Calculated properties

## (101) face of α-cristobalite (SiO₂) bearing 4.9 single silanols (≡Si–OH) per square nanometre, reaction O-Ge(OEt)3* + H2O → O-Ge(OH)(OEt)2* + EtOH (co-reactant's ligand exchange; following O-H* + Ge(OEt)4 → O-Ge(OEt)3* + EtOH; the grafted Ge is bonded to one O of the surface), periodic cell with a 1.63 nm² cross section
transition-state theory on rev-vdW-DF2//r2SCAN+rVV10 results
remark: r2SCAN+rVV10 missed its lab check on barriers; a higher saddle may lie on the way; the products lie above the transition state
log10 of the rate of crossing the barrier in s⁻¹ (from the gas at 1 Torr, per free site, 100 °C): -0.8
log10 of the rate of crossing the barrier in s⁻¹ (from the gas at 1 Torr, per free site, 200 °C): -0.5
log10 of the rate of crossing the barrier in s⁻¹ (from the gas at 1 Torr, per free site, 300 °C): -0.3
log10 of the rate of crossing the barrier in s⁻¹ (from the gas at 1 Torr, per free site, 400 °C): -0.2
log10 of the rate constant of crossing the barrier in s⁻¹ (from the adsorbed state, 100 °C): 1.6
log10 of the rate constant of crossing the barrier in s⁻¹ (from the adsorbed state, 200 °C): 3.7

## H/Ge(100)-(2×1) with H-Ge-Ge-H dimers, etch step (*Ge)2(*GeH)Ge• + HCl(g) → (*Ge)2(*GeH)GeCl + H(g) (the dangling bond taking Cl from HCl), periodic slab with a lateral area of 1.28 nm²
transition-state theory on HSE06-D3(BJ)//r2SCAN+rVV10 with a CCSD(T) cluster correction results
remark: this method missed its lab check on barriers; semilocal DFT tends to lower or remove radicals' barriers
log10 of the rate of crossing the barrier in s⁻¹ (from the gas at 1 Torr, per free site, 25 °C): -12.3
log10 of the rate of crossing the barrier in s⁻¹ (from the gas at 1 Torr, per free site, 250 °C): -5.2
log10 of the rate of crossing the barrier in s⁻¹ (from the gas at 1 Torr, per free site, 600 °C): -1.1
log10 of the rate constant of crossing the barrier in s⁻¹ (from the adsorbed state, 25 °C): -6.4
log10 of the rate constant of crossing the barrier in s⁻¹ (from the adsorbed state, 250 °C): 2.0

## otherwise H-covered Si(001)-2×1, reaction GeH3SiH3(g) → GeH3* + SiH3* (dissociative adsorption) at neighbouring atoms of two dimers in one row (bare Si and bare Si), 2.36 nm² cell
transition-state theory on RPBE//r2SCAN+rVV10 results
remark: r2SCAN+rVV10 missed its lab check on barriers
log10 of the rate of crossing the barrier in s⁻¹ (from the gas at 1 Torr, per free site, 400 °C): -2.7
log10 of the rate of crossing the barrier in s⁻¹ (from the gas at 1 Torr, per free site, 600 °C): -1.8
log10 of the rate of crossing the barrier in s⁻¹ (from the gas at 1 Torr, per free site, 800 °C): -1.2
log10 of the rate of crossing the barrier in s⁻¹ (from the gas at 1 Torr, per free site, 1000 °C): -0.7